Simulation summary

PBEsol+DMFT run on SrNiGe3 (I4mm) finished: largest persistent d-electron local moment in the paramagnet = 0.033 Bohr magnetons, max. instantaneous d moment = 0.968 Bohr magnetons